Calculated properties

- Tb3ScS6 [Ia-3]: r2SCAN shear modulus 30 GPa, Young's modulus of elasticity 79 GPa
- Bi8Sc7Ir(BO3)16 [R-3]: r2SCAN average volume per atom 11.4 Å³ per atom
- Cs18Ti4O17 [P-1]: r2SCAN E_form -2.12 eV atom⁻¹
- Ag8PbMg16CdGa6S32 [P222]: r2SCANh calculated energy band gap 1.55 eV
- Cs4ZnSe3 [Pnma]: r2SCAN+rVV10 average volume per atom 41.0 Å³ per atom
- CaLuTiO4F [Pnma]: HSE06 net magnetic moment μ 0.00 μ_B/atom
- AgCuMgSiTe4 [Pc]: r2SCAN+rVV10 energy relative to competing phases 36 meV per atom, cohesive energy per atom 3.29 eV atom⁻¹
- CsY10O10 [P4/nmm]: r2SCAN+rVV10 density 3.97 g/cc, energy relative to competing phases 77 meV per atom, cohesive energy per atom 6.50 eV atom⁻¹, electronic density of states at the Fermi level N(EF) 0.33 per eV per atom
- Ir7N2 [P-3m1]: r2SCAN+rVV10 net magnetic moment μ 0.00 μ_B/atom
- Ho3Sc2Ga3O12 garnet: r2SCAN E_form -3.28 eV atom⁻¹
- V13O33 [Cm]: r2SCAN+U shear modulus 15 GPa, Young's modulus of elasticity 36 GPa
- CaPbTe2 [I41/amd], (101) surface: r2SCAN+rVV10 γ_surf 0.51 J/m2
- CdGa2SiAs4 [I-42m]: r2SCAN+rVV10 bulk modulus B 72 GPa
- K2TiO2(O2) [C2/c], (201) slab: r2SCAN ionization potential (IP) 4.61 eV
- Ni2SiP3 [R-3]: LDA average volume per atom 13.1 Å³ per atom
- BaZn3(NH2)3ClF4 [P1]: HSE06 E_form -1.41 eV atom⁻¹